DFT results

Task: estimate the r²SCAN+rVV10 result for a surface O atom (bonded to Si, and to Zr of the adsorbate; 0.3 Å below the adsorbate-free surface's top heavy atom) beside reacted Zr(NMe2)4 (turned into C8H26N4Zr (with H2 from the slab, on O)) on α-cristobalite SiO2(101) with 4.9 Q³ silanols/nm² (coverage = 0.61/nm2) (remark: other products may be lower).
Answer: d(O–Si) 1.60 Å and O–Zr(ads) bond length 2.03 Å

Task: estimate the ωB97M-V//ωB97X-D3(BJ) result for dissociative electron ionisation of an isolated TiCl2Br2 molecule into TiClBr2⁺, atomic chlorine and 2 outgoing electrons (remark: not checked against measurements).
Answer: thermochemical threshold at 0 K 12.62 eV

Q: What does B2GP-PLYP-D3(BJ)//ωB97X-D3(BJ) give for gaseous MoO(acac)2⁻ (quartet, anion of: bis(acetylacetonato)oxomolybdenum) (remark: a ground state's spin is unsure)?
A: The electronic energy of the doublet relative to the quartet is 0.04 eV.

Task: estimate the HISS result for Bi_In in cubic In2O3 (In site with O coordination number 6 and average bond distance 2.19 Å, supercell moment 0 μB for charge +2, 1 μB for charge +1, metastable atomic arrangement for charge +2) (remark: from an extrapolated curve; such barriers missed their lab check, and real ones can be far lower).
Answer: height of the crossing point above the initial-state minimum in the configuration coordinate diagram, electron capture at q = +2 0.01 eV and Marcus barrier for conduction-band electron capture by the +2 charge state 0.00 eV

Q: What does PBEsol + Landauer transport give for Mn at the [1-10]-tilt Σ11 (113) symmetric grain boundary in fcc Rh (occupying Rh lattice sites, 8.35 solutes per nm²) (remark: the same calculation in r2SCAN missed its lab check on pure metals' clean boundaries; what a magnetic solute adds depends strongly on the functional; may not be converged)?
A: The spin-up specific resistance is 0.572 fΩ m² and the specific resistance, ↓ spin channel only is 1.33 fΩ m².

Task: estimate the optB88-vdW//r²SCAN+rVV10 result for the reaction MoCl5 → MoCl4* + Cl* at a full inhibitor layer of methanethiol (bound by MeSH → CH3S* + ½ H2; 8.1 per nm²), less one molecule per cell, on clean (110) facet of W (1.48 nm² surface unit cell) (remark: not checked against measurements; the adsorbed precursor is ionized, so this holds only at about one per cell; the reference layer relaxed to a lower form).
Answer: activation barrier from the adsorbed state 1.29 eV

Q: What does HSE06 on r²SCAN geometries give for a Zn atom (neighbours O at 1.86, 1.99, 2.05 and 2.11 Å; nearest metal Zn at 2.82 Å; 3.46 Å from the defect) at an O vacancy holding two H (charge +1; as two H on metals; the missing O was bonded to 2 Ga and 1 Zn; nearest metals Ga at 1.7 Å, Zn at 1.8 Å, Ga at 2.9 Å, Zn at 3.5 Å and Zn at 3.5 Å) in amorphous Ga-Zn oxide (Ga:Zn = 1:5) (remark: a learned potential made the glass; the isotropic part lacks core polarization; this form is never the stable one in HSE06)?
A: The isotropic value of the ⁶⁷Zn hyperfine A tensor is -0.2 MHz, the ⁶⁷Zn hyperfine principal value (smallest in magnitude) is -0.8 MHz, the intermediate-magnitude principal value of the ⁶⁷Zn hyperfine tensor is -1.0 MHz and the largest-magnitude ⁶⁷Zn A-tensor principal component is 1.4 MHz.

Q: What does r²SCAN give for wurtzite Al0.75Sc0.25N with 8.33% B on the cation sublattice (stress-free, Al32Sc12B4N48 SQS supercell, one configuration, monodomain) (remark: not checked against measurements)?
A: The e33 is 2.15 C/m², the e31 is -0.57 C/m², the e15 is -0.25 C/m² and the e31,f piezoelectric coefficient of a substrate-clamped film is -1.63 C/m².

Task: estimate the rev-vdW-DF2 result for the reaction Al(CH3)F* → AlF* + CH3* on Al/Rh-terminated RhAl(110) (remark: this method puts whole depositions too far uphill).
Answer: energy change of the surface reaction, each species adsorbed on its own 0.16 eV

Q: What does r²SCAN+rVV10//PBE0-D3(BJ) give for the gas-phase reaction Rh(MeCp)(chd) → Rh(cyclo[CH2CHCHCHCHCH]) + MeCpH (MeCpH: 1-methylcyclopentadiene, chd: 1,3-cyclohexadiene) (remark: the same calculation in ωB97M-V missed its lab check on main-group barriers; the saddle lies below the separated products)?
A: The activation enthalpy ΔH‡ at 298 K, one step is 263.6 kJ mol⁻¹.

Q: What does r²SCAN give for an O atom (bonded to 2 In and 1 Zn; 3.77 Å from the defect) at interstitial H (charge +1; as a hydroxyl; nearest metals Ga at 2.4 Å, Ga at 2.7 Å, In at 2.8 Å, Ga at 3.1 Å and Ga at 3.4 Å) in amorphous mixed oxide of indium, gallium and zinc in the atomic proportions 3:2:1 (remark: not checked against measurements; a learned potential made the glass; without the cell's charged background, about 0.2 eV higher per unit of positive charge; with the core hole its sign may differ)?
A: The initial-state O 1s core-level binding energy shift relative to the O average in the defect-free film is 0.19 eV and the ΔEB(O 1s, initial state) with respect to the same site in the defect-free cell is 0.03 eV.

Q: What does HSE06 give for interstitial Cu in monoclinic HfO2 in P21/c (net spin 0 μB at charge +1 and 1 μB at charge 0) (remark: one charge is never the lowest (negative U); from an extrapolated curve; such values missed their lab check)?
A: The E_rel (q = 0, from the q = +1 geometry) is 0.99 eV and the Huang–Rhys factor in charge state 0, starting from the geometry of charge state +1 is 28.

Task: estimate the RPBE//rev-vdW-DF2 result for CH3C(CH3)NCHC(a) → CH3C(CH2)NCHC(a) + H(a) on the Si-terminated (111) face of NiSi2 (remark: not checked against measurements).
Answer: energy change of the surface reaction, each species adsorbed on its own 0.20 eV

Task: estimate the LAK result for PdBa in Cmcm (crystal structure from r2SCAN, cell edges a, c, b in order of increasing length).
Answer: vF (Fermi-surface average) 5.08 ×10⁵ m/s

Task: estimate the scalar-relativistic Hartree-Fock result for a pair of neutral Ge and Cs atoms in vacuum (lowest electronic state found, unrestricted calculation) (remark: unlike r2SCAN's).
Answer: Nα − Nβ at R = 0.5 Å 3, Nα − Nβ at R = 0.8 Å 3 and Nα − Nβ at R = 2.4 Å 3

Q: What does PBEsol (partly with r²SCAN force constants) + T-matrix and Boltzmann transport give for Co_B in c-BP (charge state +1, 1 unpaired electron, free-carrier scattering neglected) (remark: the same calculation in r2SCAN missed its lab check on dopants that give free carriers; leaves out scattering by the defect's spin or reorientation; rough, as it's largely extrapolated to long waves; rough, as its spin state depends on the k-points)?
A: The κL at 300 K with 1 × 10²¹ defects/cm³ is 26.2 W/m·K.

Task: estimate the r²SCAN-D4//ωB97X-D3(BJ) result for the gas-phase dissociative ionization e⁻ + OiPr → Me2CO + H⁺ + 2 e⁻ (parent molecule: isopropoxyl radical) (remark: not checked against measurements).
Answer: thermochemical threshold at 0 K 14.19 eV

Task: estimate the RPBE//r²SCAN+rVV10 result for the reaction Mo(HCOO)* → Mo(HCOO)(g) at the added Mo atom (originally bonded to 4 Mo) on Mo(110) with a single adatom (surface unit cell of 1.75 nm²) (remark: not checked against measurements).
Answer: desorption energy (E_des) of the etch product 5.19 eV

Q: What does r²SCAN+rVV10 give for a C atom (in C2H5S; bonded to 2 H, C and S) of reacted EtSH (split into C2H5S (on N and Si) and H (on Si)) on bare β-Si3N4 (0001) surface (coverage = 0.67/nm2) (remark: the surface is metastable, as it has a lower form; other products may be lower)?
A: The minimum bond distance r_min(C–H) is 1.09 Å, the longest C–H bond length is 1.10 Å, the C–C bond length is 1.51 Å, the d(C–S) is 1.82 Å and the height above the topmost non-hydrogen atom of the adsorbate-free surface is 1.8 Å.

Task: estimate the r²SCAN with spin–orbit coupling result for half-Heusler PdMgSb in F-43m (remark: not checked against measurements).
Answer: Sharvin conductance per unit area through the (001) plane 0.621 ×10¹⁵ S/m², Sharvin conductance per unit area through the (110) plane 0.619 ×10¹⁵ S/m², Sharvin conductance per unit area through the (111) plane 0.656 ×10¹⁵ S/m² and ⟨G/A⟩ in the ballistic limit, averaged over all plane normals 0.633 ×10¹⁵ S/m²

Task: estimate the r²SCAN result for polar orthorhombic (Pca21) Hf0.25Zr0.75O2 with Sr on 3.12% of the cation sites and compensating vacancies on 1.56% of the O sites (stress-free, one quasi-random Zr24Hf7SrO63 cell) (remark: not checked against measurements).
Answer: ε∞ (mean) 4.90

Task: estimate the r²SCAN result for the nearest metal to an H on metal at an O vacancy holding one H (charge +1) in gallium zinc oxide (amorphous, 2 Ga per 1 Zn) (remark: such values missed their lab check; a learned potential made the glass; some sites include a lasting rearrangement of the glass).
Answer: absolute ⁷¹Ga C_Q (mean of 6 sites where that metal is Ga) 18.9 MHz, absolute ⁷¹Ga C_Q (lowest of 6 sites where that metal is Ga) 14.2 MHz, maximum absolute ⁷¹Ga quadrupolar coupling constant C_Q among 6 sites where that atom is Ga 21.2 MHz and std. dev. (1σ) of abs(C_Q) for ⁷¹Ga over 6 sites where the atom is Ga 2.8 MHz

Task: estimate the RPBE result for a single Cu adatom on the Ru_0.75Pb_0.25 top layer of Ru(0001) (remark: the same calculation in r2SCAN+rVV10 missed its lab check on metal adatoms; the added element's arrangement is assumed).
Answer: adatom adsorption energy, E_ads = E(slab+atom) − E(slab) − E(atom) -2.497 eV

Q: What does HSE06 on r²SCAN+rVV10 geometries give for La-doped tetragonal (P42/nmc) Hf0.5Zr0.5O2 with La on 6.25% of cation sites and compensating vacancies on 1.56% of O sites (Hf15Zr15La2O63 SQS supercell, one configuration, matched to the polar phase's (111) plane at -1% biaxial strain, own lowest-energy orientation) (remark: not checked against measurements; the tetragonal cell is distorted, and is tetragonal only on average)?
A: The highest occupied state relative to that of the polar Pca2_1 film (anion alignment) is -0.09 eV and the conduction band minimum relative to that of the polar Pca21 film (aligned at the anions) is 0.54 eV.